Calculated properties

With rev-vdW-DF2, we obtain for the H-transfer step from adsorbed CF3CHO to the Ru(0001) surface, CF3CHO* → CF3CO* + H* a transition-state C–H bond length for the bond being broken of 1.50 Å, an absolute value of the transition-state imaginary frequency, frozen slab of 592 cm^-1, a net Bader charge on the adsorbate in the activated complex of -0.74 e and a zero-point energy correction to the forward activation energy of -0.15 eV.

Calculations on the reaction HCOOH* → COOH* + H* on Mo(110) precovered with 6.2 O per nm² (1.12 nm² cell) with rev-vdW-DF2 (remark: the barrier may be too high, as the path starts above the reactants' lowest state; the layer rearranges into a higher form than its reference, and a lower one may exist) yield a transition-state C–H bond length for the bond being broken of 1.42 Å, an absolute value of the transition-state imaginary frequency, frozen slab of 498 cm^-1, a net Bader charge on the adsorbate in the activated complex of -0.86 e and a zero-point energy correction to the forward activation energy of -0.13 eV.